Calculated properties

DFT (r2SCAN) predicts that a neutral H interstitial defect in monoclinic Hf$_{3}$GeO$_{8}$ in P2/m, monoclinic (24-atom cell, from the pure elements) has a formation energy E$_{f}$ of 1.58 eV. hybrid DFT (HSE06) gives a neutral O interstitial defect in monoclinic Li$_{2}$CrCl$_{4}$ in C2/c, monoclinic (28-atom cell, from the pure elements) (remark: not the ground state; doubtful: it includes the strain energy of another functional's geometry) a formation energy E$_{f}$ of 0.48 eV. DFT (LDA) gives a neutral vacancy on the In sublattice (site 3 of 4) in monoclinic In$_{4}$S$_{3}$Se$_{3}$ in Cm, monoclinic (30-atom cell, from the pure elements) (remark: doubtful: it includes the strain energy of another functional's geometry) a formation energy E$_{f}$ of 4.07 eV. DFT (r2SCAN) gives a neutral In-on-Ga antisite defect in monoclinic In$_{3}$GaN$_{2}$As$_{2}$ in Cm, monoclinic (48-atom cell, from the pure elements) a formation energy E$_{f}$ of 0.52 eV. r²SCAN+SOC predicts that a neutral vacancy on the Ru sublattice (site 3 of 4) in tetragonal Ta$_{2}$WRu$_{9}$ in P4/mmm, tetragonal (48-atom cell, from the pure elements) (remark: doubtful: it includes the strain energy of another functional's geometry) has a formation energy E$_{f}$ of 2.57 eV. PET-OMAD-S (machine-learned potential) predicts that a neutral vacancy on the Sb sublattice (site 1 of 3) in monoclinic Sb$_{3}$AsTe$_{3}$ in C2/m, monoclinic (42-atom cell, from the pure elements) (remark: doubtful: it includes the strain energy of another functional's geometry) has a formation energy E$_{f}$ of 1.05 eV. optB86b-vdW predicts that a neutral vacancy on the Sc sublattice (site 1 of 2) in trigonal Sc$_{2}$GaAl$_{3}$N$_{6}$ in P3m1, trigonal (48-atom cell, from the pure elements) (remark: doubtful: it includes the strain energy of another functional's geometry) has a formation energy E$_{f}$ of 8.72 eV. hybrid DFT (HSE06) gives a neutral Mg-on-Ga antisite defect (9-fold site) in hexagonal BaMg$_{6}$Ga$_{4}$ in P$\bar{6}$m2, hexagonal (33-atom cell, from the pure elements) (remark: doubtful: it includes the strain energy of another functional's geometry) a formation energy E$_{f}$ of 1.55 eV.